DFT results

cubic SrF2(111)/tetragonal ZrO2(101) junction | r2SCAN+rVV10 | work of separation W_sep 0.99 J/m² | minimum interfacial distance 2.11 Å | interface dipole -1.29 eV